- Bi4AsTe4Cl in C2/m, sheet, 1 layer: MACE-MPA-0+D3(BJ) (machine-learned potential) cleavage energy 0.43 J/m²
- monoclinic Sb4S3Te3 in #8, two-dimensional crystal, 1 layer: PBE+D3(BJ) cleavage energy 0.45 J/m²
- monoclinic WReS4 in #12, two-dimensional crystal, 1 layer: r²SCAN+D3(BJ) cleavage energy 0.49 J/m²
- CaMg2I6 in C2/m, sheet, 1 layer: MACE-MPA-0+D3(BJ) (machine-learned potential) cleavage energy 0.19 J/m²